DFT results

At the PET-MAD-S 1.6 (machine-learned potential) level, cubic YLaMg₄ (F4̄3m) shows a volume of 27 Å³/atom.

According to DFT-LDA, orthorhombic SnZnCu₂S₂Se₂ (Fmm2) has a volume of 20 Å³/atom.

At the WC level, tetragonal NiPtMo₂ (I4/mmm) shows a volume of 14 Å³/atom.

At the PET-MAD-S 1.6+D3(BJ) (machine-learned potential) level, hexagonal radium oxide (RaO) (P6₃/mmc) shows a volume of 22 Å³/atom.

At the DFT (r2SCAN) level, orthorhombic Mo₈NbTa (Cmmm) (+1% (001) biaxial strain) shows a volume of 16 Å³/atom.

At the DFT (r2SCAN) level, trigonal Hg₄S₃Te (P3m1) shows a volume of 28 Å³/atom.

At the DFT (r2SCAN) level, tetragonal AlScPAs (P4̄m2) shows a volume of 24 Å³/atom.

According to hybrid DFT (HSE06), orthorhombic CdAg₂GeS₂Se₂ (Fmm2) has a volume of 25 Å³/atom.

According to DFT (PBEsol), monoclinic Cd₂AgCuBa₂S₅ (Cm) (+1.5% (001) biaxial strain) has a volume of 23 Å³/atom.

According to r²SCAN+SOC, cubic AgPtZr₆ (Pm3̄) has a volume of 21 Å³/atom.

According to DFT (r2SCAN), triclinic Ga₂CdSe₃Te (P1) has a volume of 28 Å³/atom.

According to r²SCAN+rVV10, tetragonal Al₃Co₄W (I4/mmm) has a volume of 12 Å³/atom.

At the MACE-MPA-0 (machine-learned potential) level, monoclinic Mo₄W₅ (C2/m) shows a volume of 16 Å³/atom.

According to DFT-LDA, tetragonal CuMo₂ (I4/mmm) has a volume of 14 Å³/atom.

At the DFT-LDA level, Zr2CO (R-3m) (at 6 GPa) shows a volume of 12 Å³/atom.

At the DFT (r2SCAN) level, tetragonal OsNaCsO₄ (I4̄) shows a volume of 23 Å³/atom.